Computed values

r2SCAN gives rhombohedral Mg4NiPd3 in No. 166 (spin-unpolarized) a density of 6.48 g/cm³, a cohesive energy of 3.52 eV/atom and a states at Fermi level of 0.477 per eV per atom.
r2SCAN predicts that hexagonal LaMgCu2 in No. 194 has an energy of formation of -0.15 eV per atom.
PBEsol gives the (100) cubic CoSn surface in No. 198 (spin-unpolarized) (remark: perhaps lowered by a distortion) a surface energy of 1.23 J/m².
r2SCAN+rVV10 gives tetragonal CaHgSn2As4 in No. 82 a net moment of 0.00 μB per atom.